{"compound": "Ge2SeS3", "space_group": "Cm", "method": "hybrid DFT (HSE06)", "high-frequency dielectric constant": 4.57, "refractive index": 2.14, "birefringence Δn": 0.508, "electronic zero-frequency reflectivity R(0)": 0.131, "αel [Å³ per formula unit]": 20.8}